DFT results

CH3NCH2 surface species on a NiAl(100) slab with aluminum termination | optB88-vdW//rev-vdW-DF2 (remark: the same calculation in rev-vdW-DF2 missed its lab check on binding energies) | G_ads (harmonic), 10 Pa, 200 °C: -1.40 eV | G_ads (harmonic), 10 Pa, 300 °C: -1.12 eV | G_ads (harmonic), 10 Pa, 400 °C: -0.84 eV
Al(Me-amd)(CH3)2 on the Al-terminated Ni2Al3(10-11) surface, Me-amd: N,N'-dimethylacetamidinate | rev-vdW-DF2 (remark: this method missed its lab check on binding energies) | G_ads (harmonic), 10 Pa, 200 °C: -0.57 eV | G_ads (harmonic), 10 Pa, 300 °C: -0.22 eV | G_ads (harmonic), 10 Pa, 400 °C: 0.13 eV